First-principles data

Within PBEsol, a neutral native barium interstitial (Ba_i) in Ba2Au4AlGe3 in P-4m2, no. 115 (30-atom supercell, referenced to the pure elements) is found to have a formation enthalpy of 2.66 eV.